Simulation summary

## triclinic Ir3Pt2Ni (P-1)
DFT (r2SCAN) results
density of states within about 0.4 eV of the Fermi level: 1.260 states/eV per atom

## MgHf2Ni2 (P4/mbm)
DFT (PBEsol) results
remark: without LO-TO splitting
highest zone-center phonon: 271 cm⁻¹

## monoclinic FeNi3P2 (C2/c), (110) face, film 13.5 angstroms in thickness
DFT (r2SCAN) results
work function: 4.78 eV

## trigonal Cu6Hf2ZrAs6 (P-31m)
PET-OMAD-S (machine-learned potential) results
shear modulus (Hill average): 17.77 GPa
Young's modulus (Hill average): 50.78 GPa
highest zone-centre vibration of the computed cell: 261.1 cm⁻¹
energy of mixing from Cu2HfAs2 and Cu2ZrAs2 in the P-3m1 structure: 0.151 meV/atom
Poisson's ratio (Hill average): 0.429

## Y2Pd5PtSi (Cm)
DFT (PBEsol) results
computed band gap: 0.00 eV

## orthorhombic YZr2Ga (Cmcm), (001) face, film 8.3 angstroms in thickness
DFT (r2SCAN) results
density of states within about 0.2 eV of the Fermi level: 1.050 states/eV per atom

## orthorhombic Ta7Nb5 (Cmmm), substitutional Mo impurity at the Nb site (site 3 of 3), 1 out of 10
DFT (r2SCAN) results
lattice constant a: 6.607 Å
lattice constant b: 19.75 Å
lattice constant c: 3.298 Å
mean distance from the doped site to its 8 nearest neighbours: 2.813 Å
change in volume per atom: -0.648 %

## enargite-type Cu3SbS4, substitutional Sc impurity at the Cu site (site 2 of 2), 1 out of 12
WC results
density of states within about 0.4 eV of the Fermi level: 0.362 states/eV per atom

## trigonal HgZnSeTe (P3m1)
DFT (PBEsol) results
shear modulus (Hill average): 17.22 GPa
Young's modulus (Hill average): 46.26 GPa
elastic constant C11: 70.20 GPa
elastic constant C12: 39.05 GPa
elastic constant C13: 33.31 GPa
elastic constant C33: 92.84 GPa

## trigonal Ta3W3C2N4 (P3m1), substitutional vanadium impurity at the W site (site 2 of 3), x_V = 16.7%
DFT (r2SCAN) results
density of states within about 0.4 eV of the Fermi level: 0.186 states/eV per atom

## monoclinic Fe8Al2Si (C2/m)
PET-OMat-S (machine-learned potential) results
shear modulus (Hill average): 74.50 GPa
Young's modulus (Hill average): 190.2 GPa
Poisson's ratio (Hill average): 0.277
longitudinal speed of sound in a polycrystal: 5.911 km/s
transverse speed of sound in a polycrystal: 3.285 km/s
elastic Debye temperature: 481.7 K

## tetragonal dihafnium silicide (Hf2Si) (I4/mcm), substitutional As impurity at the Si site, 1 out of 8
DFT (PBEsol) results
substitution energy: -0.33 eV

## monoclinic GaAl4P2Sb3 (Cm)
OFR2 results
remark: doubtful: it includes the strain energy of another functional's geometry
formation energy: -0.34 eV per atom

## Zr6CuBi2 (P-62m), Pb substituting for Bi, 16.7% Pb
DFT (PBEsol) results
density of states within about 0.4 eV of the Fermi level: 0.898 states/eV per atom

## orthorhombic Ir5RhAl6 (Cmmm)
SevenNet-0 (machine-learned potential) results
formation energy: -0.98 eV per atom

## orthorhombic Ti4SiC2 (Cmcm)
DFT (r2SCAN) results
density: 4.552 g/cm³
mean distance to the nearest neighbour: 2.185 Å
lattice constant a: 3.141 Å
lattice constant b: 10.38 Å
lattice constant c: 10.90 Å
mean distance from C to its 6 nearest neighbours: 2.148 Å

## HfPt4S4Se6 (C2/m), sheet, 2 layers
DFT (r2SCAN) results
electron affinity: 4.80 eV

## monoclinic OsBiSe (P21/c), (010) face, film 6.4 angstroms in thickness
DFT (r2SCAN) results
mean distance to the nearest neighbour: 2.514 Å
distance between the film's outermost nuclei: 5.193 Å
shortest distance between two atoms: 2.380 Å

## monoclinic Pb2CdSeTe2 (C2/m), neutral missing Pb atom (next to 1 Se and 5 Te), 36 atoms/cell
hybrid DFT (HSE06) results
computed gap between filled and empty levels: 0.000 eV

## cubic KYRuH6 (F-43m)
GW (G0W0@r2SCAN) results
computed widest gap near the Fermi level: 3.631 eV
computed gap between filled and empty levels: 3.631 eV

## HfTi2O (Cmmm), (100) surface, 9.2 Å film
PBEsol+DMFT results
largest lasting moment of a d shell in the paramagnet: 0.305 μB
largest instantaneous moment of a d shell: 1.608 μB
mass enhancement of the quasiparticles: 1.245

## tetragonal MnFe2Pt (I4/mmm), (100) face, film 5.4 angstroms in thickness
DFT (PBEsol) results
remark: not the ground state
surface energy: 2.38 J/m²

## trigonal Fe6Co5Pd (P-3m1), substitutional Au impurity at the Co site (site 3 of 3), 1 out of 15
PET-OMat-S (machine-learned potential) results
substitution energy: 1.08 eV

## trigonal BaSrZn2SiSn (P3m1), (11-20) face, film 8.9 angstroms in thickness
optPBE-vdW results
electron affinity: 3.22 eV

## orthorhombic indium bismuthide (InBi) (Pmmn), (010) face, film 14.1 angstroms in thickness
hybrid DFT (HSE06) results
computed band gap: 0.00 eV

## orthorhombic K2Ag2ZrTe4 (C222), substitutional Nb impurity at the Zr site, 1 out of 4
DFT (r2SCAN) results
net spin moment of the cell: 1 μB
largest spin moment on one atom: 0.726 μB

## monoclinic RuPSe (P21/c), substitutional Te impurity at the P site, x_Te = 8.33%
DFT-LDA results
computed gap between filled and empty levels: 0.000 eV

## Ca6PdSb2 (P-62m), Sn substituting for Sb, 16.7% Sn
hybrid DFT (HSE06) results
density of states within about 0.4 eV of the Fermi level: 0.513 states/eV per atom

## orthorhombic zinc metatitanate (ZnTiO3) (Cmc21), (010) face, film 13.7 angstroms in thickness
OFR2 results
ionization energy: 5.90 eV

## orthorhombic AuSnInSe3 (Cmcm), substitutional Bi impurity at the Sn site, 1 out of 6
DFT (r2SCAN) results
lattice constant a: 4.012 Å
lattice constant b: 14.23 Å
lattice constant c: 10.80 Å
mean distance from the doped site to its 6 nearest neighbours: 2.971 Å
change in volume per atom: -0.337 %

## cubic Ti3Ga2N (P4132), (001) face, film 5.1 angstroms in thickness
hybrid DFT (HSE06) results
computed band gap: 0.00 eV

## orthorhombic Ti6CrGa5 (Immm), (001) face, film 6.0 angstroms in thickness
DFT (PBEsol) results
density of states within about 0.2 eV of the Fermi level: 1.149 states/eV per atom
largest spin moment on one atom: 0.520 μB